Simulation summary

compound, method, valence-band edge of GaS above that of PtS [eV], conduction-band edge of GaS above that of PtS [eV]
"P63/mmc GaS(0001) on P42/mmc PtS(110), fit 3", r2SCAN+rVV10 with HSE06 band edges, -0.489, 0.222